Simulation summary

compound; symmetry; theory; onset of direct absorption at 1 per μm [eV]; theoretical onset above band gap [eV]; onset of direct absorption at 10 per μm [eV]; direct absorption at 589 nm [per μm]; efficiency of an ideal solar cell 0.5 μm thick by direct absorption [%]
Zn2BiK3O6; C2/m, No. 12; r²SCAN shifted to the HSE06 gap; 3.51; 0.61; 3.99; 0.00; 1.5
MgNa2Se2; Ibam, No. 72; r²SCAN+rVV10 shifted to the HSE06 gap; 3.25; 0.10; 4.23; 0.00; 2.5
FeAuF6; R-3; r²SCAN+U shifted to the HSE06 gap; 3.76; 1.08; 3.99; 0.00; 0.3
PuCa2RbCl8; P2/m, No. 10; r²SCAN+rVV10 shifted to the HSE06 gap; 5.99; 2.38; 6.11; 0.00; 0.0
MnCeSr2O6; P21/c, No. 14; r²SCAN+U shifted to the HSE06 gap; 3.78; 0.01; 3.86; 0.00; 0.3
Li4HP5O15; P-1; r²SCAN shifted to the HSE06 gap; 8.48; 0.50; 9.45; 0.00; 0.0
AlOF; P41212; r²SCAN shifted to the HSE06 gap; 7.90; 0.78; 8.98; 0.00; 0.0
HfY2O5; C2/c, No. 15; r²SCAN shifted to the HSE06 gap; 6.40; 0.16; 6.71; 0.00; 0.0